DFT results

TASK run on ZrV2O7 (Pa-3), Y substituting for Zr, 1 in 4 finished: total spin moment ms of the cell = 1 Bohr magnetons, largest atomic spin magnetic moment = 0.059 Bohr magnetons
rev-vdW-DF2 run on RhV8 (I4/mmm, #139), neutral rhodium-on-vanadium antisite (next to 8 V), supercell size: 27 atoms, chemical potential limit: Rh-rich (remark: doubtful: it includes the strain energy of another functional's geometry) finished: E_f = -1.46 eV
r²SCAN run on VMnRuZn (F-43m), (110) surface, 4.2 Å film (remark: doubtful) finished: electronic density of states near the Fermi level (within about 0.2 eV) = 0.585 states/eV per atom, spin polarisation of the electronic states near the Fermi level = -31.36 %, largest atomic spin magnetic moment = 3.884 Bohr magnetons
HSE run on Br4NbOTl (C2, #5) finished: computed band gap Eg = 1.79 eV
r²SCAN+D3(BJ) run on Bi4InSe7 (P-3m1, #164), neutral bismuth vacancy (site 1 of 2), 36-atom host supercell finished: average outward breathing displacement of the defect's nearest neighbours = 0.136 Å, greatest distance moved by any host atom = 0.301 Å
GGA-PBEsol run on CuLa2NiO6, (11-20)-cut slab, about 11 Å thick, with sulfur in place of the outermost oxygen finished: computed band gap Eg = 0.00 eV
GGA-PBEsol run on Ge2STe (Cc, #9), neutral tellurium vacancy, 32-atom host supercell finished: average outward breathing displacement of the defect's nearest neighbours = -0.275 Å, greatest distance moved by any host atom = 1.110 Å
r²SCAN+rVV10 run on Ag2Al7CaLa2 (R3m, #160) (remark: doubtful: it includes the strain energy of another functional's geometry) finished: excess enthalpy over a mechanical mixture of R-3m Ca3Ag2Al7 and R-3m La3Ag2Al7 = 4.223 meV atom⁻¹
r²SCAN run on (11-20) CHf2Mg surface (R3m, #160), film 6.5 angstroms in thickness finished: electronic density of states near the Fermi level (within about 0.2 eV) = 0.626 states/eV per atom
r²SCAN+rVV10+SOC run on (1 0 1) AgSr8 surface (I4/mmm, #139), film 8.4 angstroms in thickness (remark: doubtful) finished: electronic density of states near the Fermi level (within about 0.2 eV) = 1.133 states/eV per atom
HSE run on AlAs4In3 (Fmm2, #42) finished: electron effective mass m* = 0.05 mₑ
HSE run on (11-20) Al4AsP2Sb surface (P3m1, #156), film 4.0 angstroms in thickness finished: surface energy γ = 0.57 J m-2
r²SCAN run on MgPtRhSc (F-43m, #216), neutral platinum vacancy, supercell size: 32 atoms, reference: pure elements finished: E_f = 2.72 eV
HSE run on (1 0 0) AlCsTe2 surface (I4/mcm, #140), film 13.5 angstroms in thickness finished: computed band gap Eg = 2.98 eV
r²SCAN run on CaGa2Al (Pnma), neutral Ga interstitial, 32-atom cell finished: greatest distance moved by any host atom = 0.506 Å
r²SCAN run on (1 1 0) Pb2Se3Tl2 surface (C2/m, #12), film 4.1 angstroms in thickness finished: valence band maximum below the vacuum level = 4.88 eV